When an O atom (bonded to 2 In and 2 Zn; 3.63 Å from the defect) at interstitial H (charge +1; as a hydroxyl; nearest metals Zn at 2.5 Å, In at 2.6 Å, In at 2.7 Å, In at 3.1 Å and Zn at 3.1 Å) in amorphous In-Zn mixed oxide with a molar In-to-Zn ratio of 2:1 is calculated with DFT-r2SCAN (remark: such values missed their lab check; a learned potential made the glass; includes a lasting rearrangement of the glass; the sign means little, as η is near 1), the ¹⁷O quadrupole coupling constant (C_Q) is 2.20 MHz and the asymmetry parameter of the nuclear quadrupole interaction is 0.99.
When an O atom (bonded to 3 Ga; 2.94 Å from the defect) at an O vacancy holding one H (charge +1; as H on metal; the missing O was bonded to 2 Ga and 1 Zn; nearest metals Ga at 1.8 Å, Ga at 2.2 Å, Zn at 2.4 Å, Ga at 2.9 Å and Ga at 3.1 Å) in amorphous Ga-Zn mixed oxide with a molar Ga-to-Zn ratio of 5:1 is calculated with HSE06 on r²SCAN geometries (remark: such values missed their lab check; a learned potential made the glass), the ¹⁷O quadrupole coupling constant (C_Q) is 6.16 MHz.
When an O atom (bonded to 3 In and 1 Zn; 3.76 Å from the defect) at an O vacancy holding one H (charge -1; as H on metal; the missing O was bonded to 1 In and 3 Zn; nearest metals Zn at 1.3 Å, In at 2.0 Å, Zn at 2.1 Å, Zn at 2.3 Å and Zn at 3.1 Å) in amorphous In-Zn oxide (In:Zn = 1:3) is calculated with DFT-r2SCAN (remark: such values missed their lab check; a learned potential made the glass; it may ionize in a larger cell; metals trap two of the electrons, and in HSE06 such forms are almost never as stable as charge +1), the ¹⁷O quadrupole coupling constant (C_Q) is 1.72 MHz and the asymmetry parameter of the nuclear quadrupole interaction is 0.69.
We ran DFT-r2SCAN on an O atom (bonded to 1 Ga and 3 Zn at 1.85 to 2.09 Å) in amorphous Ga-Zn mixed oxide with a molar Ga-to-Zn ratio of 1:5 (defect-free quenched configuration #5) (remark: such values missed their lab check; a learned potential made the glass; the sign means little, as η is near 1) and found that its ¹⁷O quadrupole coupling constant (C_Q) is 2.79 MHz and its asymmetry parameter of the nuclear quadrupole interaction is 0.97.
When an O atom (bonded to 2 Ga and 1 Zn; 3.35 Å from the defect) at interstitial H (charge -1; as a hydroxyl; nearest metals Ga at 2.6 Å, In at 2.7 Å, In at 2.8 Å, In at 3.0 Å and In at 3.4 Å) in amorphous In-Ga-Zn oxide (In:Ga:Zn = 3:2:1) is calculated with DFT-r2SCAN (remark: such values missed their lab check; a learned potential made the glass; it may ionize in a larger cell; metals trap two of the electrons, and in HSE06 such forms are almost never as stable as charge +1), the ¹⁷O quadrupole coupling constant (C_Q) is 5.86 MHz and the asymmetry parameter of the nuclear quadrupole interaction is 0.17.
We ran HSE06 on r²SCAN geometries on an O atom (bonded to 2 Ga and 1 Zn at 1.86 to 2.09 Å) in amorphous Ga-Zn mixed oxide with a molar Ga-to-Zn ratio of 2:1 (defect-free quenched configuration #3) (remark: such values missed their lab check; a learned potential made the glass) and found that its ¹⁷O quadrupole coupling constant (C_Q) is 5.00 MHz.
When an O atom (bonded to 2 In and 2 Zn at 2.09 to 2.17 Å) in amorphous In-Zn mixed oxide with a molar In-to-Zn ratio of 5:1 (defect-free quenched configuration #3) is calculated with DFT-r2SCAN (remark: such values missed their lab check; a learned potential made the glass), the ¹⁷O quadrupole coupling constant (C_Q) is 3.07 MHz and the asymmetry parameter of the nuclear quadrupole interaction is 0.79.
We ran HSE06 on r²SCAN geometries on an O atom (bonded to 2 In and 2 Ga at 1.92 to 2.37 Å) in InGaZnO4 (amorphous, quench rate = 3 K/ps) (defect-free quenched configuration #6) (remark: such values missed their lab check; a learned potential made the glass) and found that its ¹⁷O quadrupole coupling constant (C_Q) is -2.24 MHz.
When an O atom (bonded to 1 In and 3 Zn at 1.90 to 2.22 Å) in amorphous In-Zn mixed oxide with a molar In-to-Zn ratio of 1:2 (defect-free quenched configuration #5) is calculated with HSE06 on r²SCAN geometries (remark: such values missed their lab check; a learned potential made the glass), the ¹⁷O quadrupole coupling constant (C_Q) is 1.67 MHz.
We ran HSE06 on r²SCAN geometries on an O atom (bonded to 1 Ga and 3 Zn; to 1 Ga and 2 Zn without the defect; 3.01 Å from the defect) at interstitial H (charge -1; as a hydroxyl; nearest metals Zn at 2.4 Å, Zn at 2.4 Å, Zn at 2.7 Å, Zn at 2.9 Å and Ga at 3.3 Å) in amorphous Ga-Zn mixed oxide with a molar Ga-to-Zn ratio of 1:2 (remark: such values missed their lab check; a learned potential made the glass; metals trap two of the electrons, and in HSE06 such forms are almost never as stable as charge +1; includes a lasting rearrangement of the glass) and found that its ¹⁷O quadrupole coupling constant (C_Q) is 3.34 MHz.
When an O atom (bonded to 1 In and 2 Ga; 3.04 Å from the defect) at an O vacancy (charge +2; the missing O was bonded to 1 In and 2 Ga; nearest metals Ga at 2.1 Å, Ga at 2.4 Å, Ga at 2.8 Å, In at 3.2 Å and Ga at 3.4 Å) in amorphous In-Ga mixed oxide with a molar In-to-Ga ratio of 1:2 is calculated with DFT-r2SCAN (remark: such values missed their lab check; a learned potential made the glass; includes a lasting rearrangement of the glass), the ¹⁷O quadrupole coupling constant (C_Q) is 6.05 MHz and the asymmetry parameter of the nuclear quadrupole interaction is 0.33.
When an O atom (neighbours Ga at 1.79 Å (which has 4 O), In at 2.04 Å (5 O), In at 2.27 Å (4 O); 3.27 Å from the defect) at an O vacancy (charge 0; the missing O was bonded to 2 In and 1 Ga; nearest metals In at 1.7 Å, In at 1.9 Å, Ga at 2.0 Å, In at 3.6 Å and In at 3.8 Å) in amorphous In-Ga oxide (In:Ga = 2:1) is calculated with DFT-r2SCAN (remark: such values missed their lab check; a learned potential made the glass), the ¹⁷O quadrupole coupling constant (C_Q) is 4.12 MHz and the asymmetry parameter of the nuclear quadrupole interaction is 0.76.